Computed values

formula  symmetry  system  functional  ¹⁴N Fermi contact hyperfine constant [MHz]  ¹⁴N anisotropic hyperfine constant b (A∥ = a + 2b) [MHz]  ¹⁴N NQCC [MHz]  local spin population from Voronoi analysis [electrons]
h-boron nitride  P63/mmc  nearest-neighbor C_N–C_N pair, at the measured lattice, charge -1, spin 1/2, about C2v symmetry, nucleus: N with 3 B at 1.43 to 1.46 Å, 2.54 Å from the atom with the most spin, mean of 2 alike  DD-PBE0 on HSE06 geometries  0.20  0.83  -0.50  0.016
wurtzite aluminium nitride  -  nearest-neighbor Li_Al–V_N pair, charge +2, spin 1/2, about Cs symmetry, nucleus: N with 4 Al at 1.89 to 1.90 Å, 2.9 Å from the atom with the most spin, mean of 2 alike  DD-PBE0 on HSE06 geometries  3.09  2.78  0.32  0.048